DFT results

Task: estimate the DFT-LDA result for a (110)-oriented HfZr3NbN5 surface in I4mm (t_film = 9.0 Å) (remark: doubtful: it includes the strain energy of another functional's geometry).
Answer: surface energy per unit area 1.87 J/m2

Q: What does DFT (PBEsol) give for ruthenia (RuO2) in Pa-3?
A: The D(E) averaged from about 0.4 eV below to about 0.4 eV above EF is 0.536 states/eV per atom.

Q: What does r2SCAN meta-GGA give for a (100)-oriented BaAl2Sn2 surface in P4/nmm (t_film = 7.6 Å)?
A: The average nearest-neighbor distance is 2.951 angstrom, the separation of the film's two opposite outermost atomic planes is 5.195 angstrom and the minimum nearest-neighbour distance is 2.743 angstrom.

Task: estimate the r2SCAN meta-GGA result for the Re_Mo defect in D019 MoCo3 (1 of 6 replaced).
Answer: D(E) averaged from about 0.4 eV below to about 0.4 eV above EF 0.734 states/eV per atom, DOS spin polarization near EF 12.02 %, total magnetization of the cell 10.66 μB and largest local magnetic moment (spin contribution) 0.750 μB

Q: What does PET-MAD-S 1.6+D3(BJ) (machine-learned potential) give for the Te_Se defect (site 5 of 5) in HfPt2SSe5 in P3m1 (1 of 20 replaced)?
A: The energy of substitution is 0.85 eV.

Task: estimate the BLYP result for a neutral S-on-Sn antisite in Sn3PtS7Te in R3m (24-atom cell, from the pure elements) (remark: doubtful: it includes the strain energy of another functional's geometry).
Answer: formation enthalpy 2.34 eV

Q: What does r2SCAN meta-GGA give for a (101)-oriented WMo8 surface in I4/mmm (t_film = 8.9 Å)?
A: The average nearest-neighbor distance is 2.614 angstrom, the separation of the film's two opposite outermost atomic planes is 7.596 angstrom and the minimum nearest-neighbour distance is 2.536 angstrom.

Q: What does GLLB-SC give for chalcopyrite ZnSiAs2 in I-42d?
A: The direction-averaged hole mass mh (harmonic mean) is 0.201 m_0.

Q: What does DFT (PBEsol) give for the (110) surface of Ir3InAl2 in P4/mmm (4.2 Å film)?
A: The work function is 4.91 eV.

Task: estimate the r²SCAN+SOC result for La2AsTe in P4/mmm.
Answer: D(E) averaged from about 0.4 eV below to about 0.4 eV above EF 0.450 states/eV per atom

Task: estimate the HSE06 hybrid DFT result for the neutral Ca_Sr defect in SrCa2Ir in Cmcm (vs. pure elements, 24 atoms/cell) (remark: doubtful: it includes the strain energy of another functional's geometry).
Answer: formation enthalpy -0.11 eV

Task: estimate the rVV10 result for the neutral Zr_Nb defect in ZrNbTe4 in C2/m (vs. pure elements, 36 atoms/cell).
Answer: formation enthalpy -1.50 eV

Task: estimate the DFT-LDA result for a (11-20)-oriented Pb4SnSeTe4 surface in R-3m (t_film = 4.5 Å).
Answer: VBM depth below vacuum 4.90 eV

Task: estimate the HSE12s result for Co8Fe3Ru3Ni2 in Fmm2 (remark: doubtful: it includes the strain energy of another functional's geometry).
Answer: ΔH_mix relative to Co4Fe3Ni (P-4m2) and Co4Ru3Ni (P-4m2) -43.82 meV atom⁻¹

Task: estimate the PET-OMat-S (machine-learned potential) result for Ti3NbCo4Cu2 in Amm2.
Answer: GH 51.81 GPa, E_Hill 140.2 GPa, ω_max(Γ) of the simulation cell 289.9 cm⁻¹, isotropic Poisson ratio (VRH) 0.353, polycrystalline longitudinal sound velocity 5.562 km s⁻¹ and transverse acoustic velocity vT in polycrystalline form 2.654 km s⁻¹

Task: estimate the r²SCAN+D3(BJ) result for a (010)-oriented IrAsTe surface in Pca2_1 (t_film = 6.2 Å).
Answer: surface energy per unit area 1.12 J/m2